Simulation summary

With r2SCAN+U, we obtain for monoclinic Rb3PuO4(OH)2·H2O [P21/c] a minimum O–H interatomic distance of 0.97 Å, a minimum Pu–O interatomic distance of 1.87 Å and a minimum Rb–O interatomic distance of 2.84 Å. Calculations on tetragonal TlSr2Al2F11 (thallium strontium aluminum fluoride) [I4/mmm] with HSE06 yield a calculated Eg (direct) of 7.22 eV, a calculated band gap in the presence of spin-orbit coupling of 6.84 eV and a calculated direct band gap with SOC of 6.90 eV. Calculations on rhombohedral NiGeO3 [R-3] with r2SCAN+U yield an absolute value of the nuclear quadrupole coupling constant of germanium of 10.7 MHz, a highest nuclear quadrupole resonance frequency of germanium of 1.78 MHz, an O-site Vzz of -7.36 ×10²¹ V/m², an electric field gradient asymmetry η at the oxygen nucleus of 0.51, an absolute value of the nuclear quadrupole coupling constant of oxygen of 4.56 MHz and a highest nuclear quadrupole resonance frequency of oxygen of 1.31 MHz. With r2SCAN, we obtain for BaAg2IrF8 [P2/m] a dE_g/dP of -57.4 meV/GPa, a calculated band gap volume deformation potential of 2.20 eV, a calculated aV (lowest direct gap) of 2.21 eV, a d ln μ/d ln V of the magnetic moment μ of 0.46 and a hydrostatic bulk modulus of 38.3 GPa. Calculations on tetragonal ZrTi2PdN (zirconium titanium palladium nitride) [P4/mmm] with r2SCAN yield a mean Bader effective charge QB of Zr of 1.62 e, a mean Bader effective charge QB of Ti of 1.35 e, a mean Bader effective charge QB of Pd of -2.24 e and a mean Bader effective charge QB of N of -2.07 e. With r2SCAN, we obtain for monoclinic Na3TaF8 (sodium tantalum fluoride) [C2/c] a mean Na Bader volume of 8.2 Å3, a mean Ta Bader volume of 8.2 Å3 and a mean F Bader volume of 14.2 Å3. Calculations on hexagonal Li2TaNbO4 (lithium tantalum niobium oxide) [P-6m2] with r2SCAN yield a minimum Li–O interatomic distance of 2.11 Å, a minimum Nb–O interatomic distance of 2.13 Å and a minimum Ta–O interatomic distance of 2.14 Å. With r2SCAN, we obtain for rhombohedral Co-Pt compound Co7Pt6 [R-3m] an absolute local spin moment on Co including SOC of 2.12 μ_B and a total spin moment (SOC included) of 15.99 μB per formula unit. Calculations on tetragonal Hf-Co-Pd-Al compound Hf2Co2PdAl5 [P4/mbm] with r2SCAN yield a density of states at the Fermi level with spin-orbit coupling of 0.34 per eV per atom. Calculations on rhombohedral V-Mn-Co-Ga compound VMn4Co10Ga5 [R-3m] with r2SCAN yield a mean Bader effective charge QB of V of 1.02 e, a mean Bader effective charge QB of Mn of 0.54 e, a mean Bader effective charge QB of Co of -0.40 e and a mean Bader effective charge QB of Ga of 0.17 e. Calculations on monoclinic LiSr2Fe2N3 (lithium strontium iron nitride) [C2/c] with r2SCAN yield a highest spin moment in any atom-centred sphere of 2.44 μ_B and a stabilization energy of the best altermagnetic state over the best competing magnetic state of -314 meV per magnetic atom. Calculations on hexagonal Mn4GaSnC2 (manganese gallium tin carbide) [P-6m2] with r2SCAN yield a volume of 12.4 A^3/atom.